DFT results

compound, space group, case, method, remark, result, experimental value
HfS₂Se₂Zr, No. 6, "neutral Hfᵢ, 24 atoms per supercell", r2SCAN+D3(BJ), -, calculated largest gap near EF 0.655 eV; calculated HOMO-LUMO energy gap ΔEHL 0.000 eV, -
nickel monosilicide (NiSi), No. 59, "(010) surface plane, film 9.8 angstroms in thickness", PBE, -, electron work function 5.0 eV, NiSi (Pnma): work function = 4.82 eV
AgAlCl₆Cs₂, No. 225, "neutral Vac_Cs, pure-element reservoirs, 40-atom supercell", PBEsol, -, E_f 5.1 eV, -
Co3NiSi8, Pm-3m, "Ru substituting for Ni, 1 in 4", PW91, -, density of states N(E) averaged over approximately EF ± 0.4 eV 0.327 states/eV per atom, -
chromium gallium carbide MAX phase, -, "neutral Vac_Cr, pure-element reservoirs, 32-atom supercell", PBEsol, -, E_f 1.7 eV, -
Ag₃AuCd₄Sb₄, No. 215, -, PET-OMAD-S (machine-learned potential), -, elastic Debye temperature θD 120.2 K, -
L12 Al₃Li(111) surface, -, film 11.6 angstroms in thickness, LDA (VWN), doubtful, density of states N(E) averaged over approximately EF ± 0.2 eV 0.407 states/eV per atom, -
Si, C2/m, "(001) surface, 11.1 Å film, hydrogen-capped", PBEsol, -, E_vac − E_VBM 4.9 eV, -
GeSeSnTe(11-20) surface, No. 160, film 6.3 angstroms in thickness, PBEsol, -, mean nearest-neighbour distance 2.637 Å; slab thickness d between the centres of the outermost atoms 4.195 Å; shortest nearest-neighbor distance 2.556 Å, -
AlGa₂In₃P₆, No. 156, "neutral Vac_P (site 5 of 6), 36 atoms per supercell", PBEsol, "doubtful: the moment doesn't fit the electron count, so bands are partly filled on this k-mesh", net magnetic moment of the simulation cell (spin only) 0.873 μ_B; maximum site-projected spin moment 0.094 μ_B, -
B27 titanium monosilicide, -, -, r2SCAN+rVV10, -, density of states N(E) averaged over approximately EF ± 0.2 eV 0.271 states/eV per atom, -
BrNbP, No. 187, -0.75% biaxial strain in the (0001) plane, PBE+D3(BJ), -, a-axis length 3.238 Å; lattice parameter c 12.62 Å, -